Simulation summary

Formula  Space group  Functional  Remark  Result
CaCuGe  P-6m2  r2SCAN  -  hyperbolic window width 0.33 eV; mean interband ε″ (800–2500 nm) 9.5
tetragonal Fr2NiCl5  P4/mmm, tetragonal  r2SCAN+U+rVV10  -  electron effective mass mn* (density of states) 8.5 m0; effective density of states at the conduction band edge at 300 K 6.2e+20 per cm³; E(next same-spin CB) − E(lowest CB) 1.55 eV; hole effective mass 3.2 m0; hole DOS effective mass 7.2 m0; effective density of states at the valence band edge at 300 K 4.8e+20 per cm³
Sr3CuZn2  Pnma  r2SCAN  -  V/N 30.8 Å^3/atom
tetragonal CsTl2Br2Cl  I4/mmm, tetragonal  r2SCAN+rVV10 shifted to the HSE06 gap  -  no(589 nm) 2.08; refractive index along the c axis at 589 nm 2.02
rhombohedral CsCuRu2O8  R-3, rhombohedral  r2SCAN+U  -  average Bader volume per Cs atom 36.5 Å^3; average Bader volume per Cu atom 8.9 Å^3; average Bader volume per Ru atom 12.2 Å^3; average Bader volume per O atom 16.1 Å^3
orthorhombic La2Ni9Ga  Cmmm, orthorhombic  r2SCAN  -  volume magnetization μ0M 0.12 T; electron spin polarisation at εF -43 %
monoclinic Li2Cd5O5  C2/m, monoclinic  r2SCAN  -  Cd 4d orbital occupancy per atom 9.9; mean energy of the filled cadmium 4d states measured from the Fermi level -8.63 eV; O 2p orbital occupancy per atom 5.3; mean energy of the filled oxygen 2p states measured from the Fermi level -3.64 eV
monoclinic Cu3PSe3S  Cm, monoclinic  r2SCAN  -  K0 76 GPa
SmMn7O12  Im-3  r2SCAN+U  -  wavelength of the reflectance dip 620 nm; reflectivity at the dip 6 %
monoclinic Ca5Pt2  C2/c, monoclinic  r2SCAN  -  free-carrier plasma frequency 2.61 eV; r.m.s. Fermi speed 3.71 ×10⁵ m/s; product of resistivity and mean free path 28.7 ×10⁻¹⁶ Ω m²; minimum plasma energy ħω_p 2.17 eV; maximum plasma energy ħω_p 2.95 eV; ρλ product along the best axis 23.9 ×10⁻¹⁶ Ω m²
hexagonal CrRh2  P63/mmc, hexagonal  r2SCAN  -  real dielectric function ε1(633 nm) -11; optical dielectric constant (imaginary part, 633 nm) 36
monoclinic MnPS  P21/c, monoclinic  r2SCAN  -  Mn 3d orbital occupancy per atom 5.7; mean energy of the filled manganese 3d states measured from the Fermi level -2.82 eV; P 3p orbital occupancy per atom 3.5; mean energy of the filled phosphorus 3p states measured from the Fermi level -4.05 eV; S 3p orbital occupancy per atom 4.5; mean energy of the filled sulfur 3p states measured from the Fermi level -4.92 eV
rhombohedral NiSi64  R-3m, rhombohedral  r2SCAN  -  shortest Ni–Si bond length 2.31 Å; Si–Si nearest-neighbor distance 2.34 Å
orthorhombic Ba6Ge5N2  Pmmn, orthorhombic  r2SCAN  metallic, and in good metals electrons carry most of the heat  K/μ 1.70; longitudinal wave velocity 3.66 km/s; shear wave velocity 2.10 km/s; mean sound speed 2.33 km/s; Debye temp. 225 K; minimum lattice thermal conductivity 0.46 W/(m K)
orthorhombic Ta3Ni4Si4  Immm, orthorhombic  r2SCAN  -  bare intraband plasma frequency ħω_p 3.22 eV; minimum unscreened plasma energy over polarizations 2.74 eV; lowest plasmon energy 20.96 eV; αs (opaque sample) 49 %; daylight transmittance of a 10 nm film 24 %; hyperbolic window width 0.00 eV
monoclinic BaSr4Ir  C2/m, monoclinic  r2SCAN  -  computed Eg (with SOC) 0.00 eV
tetragonal V3Fe  P4/mmm, tetragonal  r2SCAN  -  reflectance at 450 nm 55 %; reflectance at 550 nm 55 %; reflectance at 633 nm 59 %; reflectance at 650 nm 60 %
monoclinic Sr2YWO6  C2/m, monoclinic  r2SCAN+U  -  elastic tensor component C44 56.9 GPa; elastic tensor component C55 89.2 GPa; elastic tensor component C66 40.3 GPa; elastic tensor component C15 19.3 GPa; elastic tensor component C25 -25.4 GPa; elastic tensor component C35 -21.9 GPa
Pb2Pa2Se7  Imm2  r2SCAN+rVV10  -  E_f -1.17 eV per atom
monoclinic CsPrP4O12  P21, monoclinic  r2SCAN  -  electron mass 16° off the [101] direction 0.57 m0; electron mass 4° off the [10−1] direction 0.58 m0; electron effective mass along the b axis 0.59 m0
Mo2SBr2  Cmcm  r2SCAN+rVV10  -  electron effective mass 1.40 m0
tetragonal Y2MgIr  P4/mmm, tetragonal  r2SCAN  -  product of resistivity and electron mean free path along the least favourable axis 19.5 ×10⁻¹⁶ Ω m²
tetragonal Ba8As5S  I-4, tetragonal  r2SCAN+rVV10  -  V/N 34.3 Å^3/atom
tetragonal Au12Zn3Al  P4/mmm, tetragonal  r2SCAN  -  real dielectric function ε1(633 nm) -8.1; optical dielectric constant (imaginary part, 633 nm) 6.8
ScMoN2  R-3m  r2SCAN  -  Im ε_inter at ħω = 3 eV 12; Im ε_inter at ħω = 5 eV 7.6
orthorhombic Fe5Ir  Cmmm, orthorhombic  r2SCAN  -  free-carrier plasma frequency 5.37 eV; r.m.s. Fermi speed 4.86 ×10⁵ m/s; product of resistivity and mean free path 10.5 ×10⁻¹⁶ Ω m²; minimum plasma energy ħω_p 5.28 eV; maximum plasma energy ħω_p 5.51 eV; ρλ product along the best axis 8.80 ×10⁻¹⁶ Ω m²
monoclinic C3H5N5  P21/c, monoclinic  HSE06  -  computed minimum vertical gap between the valence and conduction bands 4.93 eV; computed Eg (with SOC) 4.93 eV
monoclinic La3Pd7Si4  C2/m, monoclinic  r2SCAN  -  La 5d orbital occupancy per atom 2.2; mean energy of the filled lanthanum 5d states measured from the Fermi level -2.82 eV; La 4f orbital occupancy per atom 0.2; mean energy of the filled lanthanum 4f states measured from the Fermi level -2.26 eV; Pd 4d orbital occupancy per atom 9.2; mean energy of the filled palladium 4d states measured from the Fermi level -3.48 eV
hexagonal V4SiC2P  P-6m2, hexagonal  r2SCAN  -  V/N 11.1 Å^3/atom
Pd6Ag2BP  R-3  r2SCAN  -  free-carrier plasma frequency 3.21 eV; r.m.s. Fermi speed 5.06 ×10⁵ m/s; product of resistivity and mean free path 25.4 ×10⁻¹⁶ Ω m²; minimum plasma energy ħω_p 3.16 eV; maximum plasma energy ħω_p 3.23 eV; ρλ product along the best axis 24.9 ×10⁻¹⁶ Ω m²
hexagonal Fe2BP3O12  P63/m, hexagonal  r2SCAN+U  -  K0 74 GPa
YAg3Zn2  P63/mmc  r2SCAN  -  E_f -0.20 eV per atom